(1 0 0) AlIn2Sb3 surface in I-4m2, AlIn2Sb3 termination above AlIn2Sb3, from the bulk band edges by HSE06 hybrid DFT -> electron affinity χ 3.98 eV
Lu2Si2O7 in C2/m, (010) surface, ending in Lu over 2 O, from the bulk band edges by r2SCAN meta-GGA -> electron affinity χ 0.50 eV
(0 0 1) Sc2SrS4 surface in Pnma, S termination above Sr by r2SCAN meta-GGA -> outward relaxation of surface S atoms relative to the slab center -0.02 Å
lanthanum(III) molybdate in P-421m, point defect Vac_{Mo}×, 4e site (0.21, 0.71, 0.64), under Mo-rich conditions by r2SCAN meta-GGA -> E_form 11.47 eV
GaIrS in Pmn21, (011) surface, ending in half a plane of Ga over S by r2SCAN meta-GGA -> workfunction 4.25 eV
Ga2O3, F migration by the vacancy mechanism, β-phase, on O's site, paired with a vacancy of O, charge +3 by RPA+ on r2SCAN's orbitals (remark: The guest and the vacancy have formal charges of one sign, so they may repel, and be kept together only by the definition; this method missed its lab check) -> Em along [0 1 0] 1.34 eV
Nb2Se9 in P-1, point defect Vac_{Nb}, Wyckoff 2i, at 0.41 0.4 0.36 in direct coordinates by r2SCAN+rVV10 with HSE06 band edges (remark: further charges may be stable) -> number of unpaired electrons (q = 0) 1, number of unpaired electrons (q = -1) 0.00, number of unpaired electrons (q = -3) 0.00
Sr2IrIn8 in P4/mmm, (100) surface, ending in Sr2IrIn3 over 5 In and, on the other side, ending in 5 In over Sr2IrIn3 by r2SCAN meta-GGA -> mean surface energy γ 0.72 J m⁻², mean surface stress (fxx + fyy)/2 (tension positive) 1.1 N/m
GaY3S6 in Cmc21, point defect Si_{Ga}, growth conditions most conducive to defect formation by r2SCAN with HSE06 band edges -> formation energy with the Fermi level at midgap -0.06 eV
(1 1 1) terbium hexaboride surface in Pm-3m, 3 B termination above Tb by r2SCAN meta-GGA -> workfunction 4.20 eV [experimental value: TbB6 (Pm-3m): work function = 3.26 eV (one of two conflicting values)]
SrPTe3 in P21/c, C on P's site by HSE06 hybrid DFT -> (-1/0) level relative to the valence band maximum 0.45 eV, (-1/0) level's depth below the conduction band minimum 1.40 eV
SnBa5Te6 in C2/m, point defect In_{Sn}, growth conditions most conducive to defect formation by r2SCAN+rVV10 with HSE06 band edges -> formation energy with the Fermi level at midgap 0.55 eV
(0 0 1) CuHf2Si4 surface in Cmcm, CuHf2Si4 termination above CuHf2Si4 by r2SCAN meta-GGA -> scalar surface stress ½ Tr f (positive if tensile) 1.4 N/m
m-zirconium(IV) oxide, Ge_{Zr}-Ta_{Zr} associate by HSE06 hybrid DFT (remark: some electrons of Ge_Zr–Ta_Zr(-2) may be the host's own) -> total spin moment for q = -2 1 μB
(2 1 0) HfMg6S8 surface in Fm-3m, Mg4S4 termination above Mg2HfS4, from the bulk band edges by r2SCAN meta-GGA -> ionization energy 5.87 eV
Ba3ZnNb2O9 in P-3m1, O vacancy, site 6i at 0.17 0.83 0.68, in the growth that favours it most by r2SCAN with HSE06 band edges (remark: further charges may be stable) -> E_form at the VBM (q = +2) -5.16 eV, E_form at the VBM (q = +1) -1.53 eV, E_form at the VBM (q = 0) 2.27 eV